We ran r2SCAN on IrK2O12Te3 in C2/m (remark: has imaginary modes) and found that its most imaginary phonon frequency is -36 1/cm and its max. phonon frequency is 816 1/cm.

When Ba2BiIrO6 in Fm-3m is calculated with r2SCAN (remark: has imaginary modes), the most imaginary phonon frequency is -525 1/cm.

When YAgNiF6 in P-31c is calculated with r²SCAN+U (remark: has imaginary modes), the most imaginary phonon frequency is -10 1/cm, the max. phonon frequency is 485 1/cm and the maximum ωLO(Γ) is 485 1/cm.

We ran r2SCAN on Ba3Ho4O9 in R32 (remark: has imaginary modes) and found that its most imaginary phonon frequency is -11 1/cm, its max. phonon frequency is 680 1/cm and its maximum ωLO(Γ) is 680 1/cm.

When InMnS3Zr in Cmcm is calculated with r2SCAN (remark: has imaginary modes), the most imaginary phonon frequency is -23 1/cm and the max. phonon frequency is 341 1/cm.

When CLiNaO3 in P-62m is calculated with r2SCAN (remark: has imaginary modes), the most imaginary phonon frequency is -58 1/cm, the max. phonon frequency is 1589 1/cm and the maximum ωLO(Γ) is 1589 1/cm.

We ran r²SCAN+U on MnO8PdSr4 in Cmmm (remark: has imaginary modes) and found that its most imaginary phonon frequency is -97 1/cm.

When MnN3Sr in Cmcm is calculated with r2SCAN (remark: has imaginary modes), the most imaginary phonon frequency is -134 1/cm and the max. phonon frequency is 1401 1/cm.

When Ba4Hf5O15Sr in R-3m is calculated with r2SCAN (remark: has imaginary modes), the most imaginary phonon frequency is -90 1/cm and the max. phonon frequency is 829 1/cm.

When BiNb3O9 in P21/m is calculated with r2SCAN (remark: has imaginary modes), the most imaginary phonon frequency is -220 1/cm and the max. phonon frequency is 936 1/cm.

We ran r2SCAN on NSc3Zn in Pm-3m (remark: has imaginary modes) and found that its most imaginary phonon frequency is -74 1/cm.

When magnetoplumbite-type Al12O19Pb is calculated with r2SCAN (remark: has imaginary modes), the most imaginary phonon frequency is -129 1/cm, the max. phonon frequency is 897 1/cm and the maximum ωLO(Γ) is 892 1/cm.

We ran r²SCAN+U on SrNi2(PO4)2·2H2O in C2/m (remark: has imaginary modes) and found that its most imaginary phonon frequency is -364 1/cm, its max. phonon frequency is 3714 1/cm and its maximum ωLO(Γ) is 3714 1/cm.

We ran r²SCAN+U on NiO8P2Te in P21/m (remark: has imaginary modes) and found that its most imaginary phonon frequency is -68 1/cm, its max. phonon frequency is 1297 1/cm and its maximum ωLO(Γ) is 1295 1/cm.

We ran r2SCAN on GaLaO5Zr in C2/c (remark: has imaginary modes) and found that its most imaginary phonon frequency is -33 1/cm and its max. phonon frequency is 801 1/cm.

We ran r2SCAN on Ag3Bi3ZrS8 in R-3m (remark: has imaginary modes) and found that its most imaginary phonon frequency is -11 1/cm and its max. phonon frequency is 295 1/cm.